| Crystal | Symmetry | System | Functional | Remark | Energy relative to the R3 order [meV/atom] |
|---|---|---|---|---|---|
| GaAl3O6 | R-3 | R-3-ordered, unlike-pair fraction 12% | WC | doubtful: it includes the strain energy of another functional's geometry | 2.778 |